Formula, Space group, Theory, Result
Ba5Ru6O24, P-1, r2SCAN meta-GGA, volume 17.7 Å³/atom
Ti19N20, "Cmmm, no. 65", r2SCAN meta-GGA, shear modulus 183 GPa; Young's modulus 450 GPa